Simulation summary

Calculations on rhombohedral Cd<sub>4</sub>BeSTe<sub>4</sub> in R3m, no. 160 with r²SCAN yield a calculated smallest valence-to-conduction band gap at the same k-point of 0.930 eV.